## CuZnO2 (space group P3m1)
r²SCAN+D3(BJ) results
density of states N(E) averaged over approximately EF ± 0.2 eV: 0.633 states/eV per atom
average vF: 2.257 10⁵ m/s